Computed values

| Compound | Symmetry | Method | Result |
|---|---|---|---|
| Sc2Ni4Al3 | Cmce | r2SCAN meta-GGA | volume 14.3 Å³ per atom |
| CeHf2N4 | Pnma | r2SCAN meta-GGA | net spin moment 0.00 μ_B/atom |